Calculated properties

According to DFT (PBE), Al2S3 in R-3c (remark: without LO-TO splitting) has a highest Γ-point phonon frequency of 395 cm^-1.
At the DFT (PBE) level, Ru3MnO8 in C2/m shows a magnetic moment of 0.15 Bohr magnetons per atom.
According to DFT (PBE), β-elemental tin in I4_1/amd has an electronic density of states near the Fermi level (within about 0.2 eV) of 0.502 states/eV per atom and a mean carrier speed at the Fermi energy of 12.38 10⁵ m/s.
According to HSEsol, PbFe2ZrO6 in R3 has a calculated energy band gap of 2.73 eV.
At the PET-OMAD-S (machine-learned potential) level, NbWAsP3 in Cm shows a lowest Γ-point phonon frequency excluding acoustic modes (imaginary reported as negative) of 140.1 cm^-1.
According to DFT (PBE), Pt2TlS3 in P-3m1 (+1.5% biaxial strain in the (0001) plane, other dimensions held) has an E_strain of 3.966 meV per atom and a mean in-plane stress σ∥ (positive = tensile) of 1.832 GPa.
At the PET-MAD-S 1.6 (machine-learned potential) level, rock-salt AgF in Fm-3m (+0.75% biaxial strain in the (001) plane) shows an E_strain of 0.423 meV per atom and a mean in-plane stress σ∥ (positive = tensile) of 0.533 GPa.
According to PET-OMAD-S (machine-learned potential), BaHfInGe2 in Cmmm has an E_form of -0.38 eV atom⁻¹.
At the DFT (PBE) level, HoCo9Hg2 in P4/mbm shows an E_form of 0.07 eV atom⁻¹.
According to DFT (PBEsol), ordered Hg0.25Mg0.75S0.5Se0.5 in Pmm2 has an E_form of -1.02 eV atom⁻¹.
At the PET-OMat-S (machine-learned potential) level, Re3FeSi4 in R3 shows a Hill shear modulus of 95.23 GPa, an E_Hill of 250.5 GPa, an elastic constant C11 of 376.4 GPa, an elastic constant C12 of 177.4 GPa, an elastic constant C13 of 141.7 GPa and an elastic constant C33 of 360.1 GPa.
At the rigid-ion Morse (force field) level, BaFe2ZrO6 in P4/mmm shows an elastic constant C11 of 221.3 GPa, an elastic constant C12 of 191.3 GPa, an elastic constant C13 of 98.00 GPa, an elastic constant C33 of 312.3 GPa and an elastic constant C44 of -163.2 GPa.
At the DFT (PBEsol) level, ZrTaC2 in Pmm2 (-2.25% biaxial strain in the (001) plane, other dimensions held) shows a mean distance to the closest neighbouring atom of 2.214 Å, a min. C–1NN distance of 2.205 Å and a longest C–neighbour distance in the first coordination sphere of 2.314 Å.
According to DFT (r2SCAN), TaNbSe5 in Pm (remark: doubtful: it includes the strain energy of another functional's geometry) has an E_form of -0.50 eV atom⁻¹.
According to DFT (PBEsol), RuCoAl2 in I4/mmm has a volume per atom of 12.4 Å³/atom.
At the DFT (LDA) level, Sb2RuCoO6 in P4mm (at 4 GPa) shows a calculated energy band gap of 0.00 eV.